DFT results

- homogeneous gas-phase protolytic reaction between BCl3 and CH3SH producing BCl2SCH3 and HCl: ωB97X-D3(BJ) activation entropy at 298 K and 1 bar relative to the separated reactants on the singlet surface -157.9 J/(mol K), ZPVE term in the enthalpy barrier for the singlet channel with respect to infinitely separated reactants -4.4 kJ/mol
- homogeneous gas-phase protolytic reaction between SiHCl2F and HF producing SiHClF2 and HCl: ωB97X-D3(BJ) activation entropy at 298 K and 1 bar relative to the separated reactants on the singlet surface -142.0 J/(mol K), ZPVE term in the enthalpy barrier for the singlet channel with respect to infinitely separated reactants 1.7 kJ/mol
- homogeneous gas reaction in which Si(OCH3)4 and Zn(C2H5)2 swap ligands to yield Si(CH2CH3)(OCH3)3 and Zn(C2H5)(CH3O): ωB97X-D3(BJ) activation entropy at 298 K and 1 bar relative to the separated reactants on the singlet surface -231.3 J/(mol K), ZPVE term in the enthalpy barrier for the singlet channel with respect to infinitely separated reactants 7.0 kJ/mol
- oxidative addition CoCl2(g) + CH3OH(g) → CoH(CH3O)Cl2(g): ωB97X-D3(BJ) entropy of activation at 298 K and 1 bar (doublet pathway, from separated reactants) -146.4 J/(mol K), ZPVE term in the enthalpy barrier for the doublet channel with respect to infinitely separated reactants -7.3 kJ/mol
- formation of Mo(N(CH3)2)I3 and SiH3I from MoI4 and SiH3N(CH3)2 by gas-phase ligand exchange: ωB97X-D3(BJ) standard entropy of activation at 298 K (p° = 1 bar) on the triplet surface with respect to infinitely separated reactants -195.1 J/(mol K), zero-point energy contribution to the activation enthalpy relative to the separated reactants on the triplet pathway 5.9 kJ/mol
- gas-phase silylation TaH3Cp2 + Si2H6 → TaH2(SiH3)Cp2 + SiH4: ωB97X-D3(BJ) activation entropy at 298 K and 1 bar relative to the separated reactants on the singlet surface -170.8 J/(mol K), ZPVE term in the enthalpy barrier for the singlet channel with respect to infinitely separated reactants 11.2 kJ/mol
- homogeneous gas reaction in which RuCl4 and Si2H6 swap ligands to yield RuHCl3 and SiH3SiH2Cl: ωB97X-D3(BJ) (ωB97X-V for some structures) (remark: a ground state's spin is unsure) activation entropy at 298 K and 1 bar relative to the separated reactants on the singlet surface -150.0 J/(mol K), ZPVE term in the enthalpy barrier for the singlet channel with respect to infinitely separated reactants 5.8 kJ/mol
- homogeneous gas-phase protolytic reaction between CrO2Cl2 and CH3OH producing CrO2(CH3O)Cl and HCl: ωB97X-D3(BJ) activation entropy at 298 K and 1 bar relative to the separated reactants on the singlet surface -157.1 J/(mol K), ZPVE term in the enthalpy barrier for the singlet channel with respect to infinitely separated reactants -8.8 kJ/mol
- the gas-phase protolysis Cu(acac)2 + (CH3)2NNH2 → Cu(CH3N(CH3)NH)(acac) + Hacac, Hacac: acetylacetone (enol), acac: acetylacetonate: ωB97X-D3(BJ) entropy of activation at 298 K and 1 bar (doublet pathway, from separated reactants) -174.3 J/(mol K), ZPVE term in the enthalpy barrier for the doublet channel with respect to infinitely separated reactants -9.2 kJ/mol
- the gas-phase oxygen transfer RuCl4 + N2O → RuOCl4 + N2: ωB97X-D3(BJ) (remark: a ground state's spin is unsure; spin-contaminated) activation entropy at 298 K and 1 bar relative to the separated reactants on the singlet surface -137.2 J/(mol K), ZPVE term in the enthalpy barrier for the singlet channel with respect to infinitely separated reactants -4.6 kJ/mol
- gas-phase abstraction Ru(CH2CHCH2)2(cod) + OH → Ru(cyclo[CH2CH2CHCHCH2CHCHCH])(CH2CHCH2)2 + H2O, cod: 1,5-cyclooctadiene: ωB97X-D3(BJ) entropy of activation at 298 K and 1 bar (doublet pathway, from separated reactants) -122.5 J/(mol K), ZPVE term in the enthalpy barrier for the doublet channel with respect to infinitely separated reactants 0.5 kJ/mol
- homogeneous gas-phase protolytic reaction between BI2CH3 and HI producing BI3 and CH4: ωB97X-D3(BJ) activation entropy at 298 K and 1 bar relative to the separated reactants on the singlet surface -162.6 J/(mol K), ZPVE term in the enthalpy barrier for the singlet channel with respect to infinitely separated reactants 3.9 kJ/mol